Q: What does GGA-PBEsol give for Fe2PdMn6 (C2/m) (remark: not the ground state; doubtful)?
A: The mean distance from the Mn site to its 12 nearest neighbours is 2.486 Å.

Q: What does GGA-PBEsol give for Fe2Co3Mn4 (C2/m) (remark: doubtful)?
A: The mean distance from the Mn site to its 12 nearest neighbours is 2.429 Å.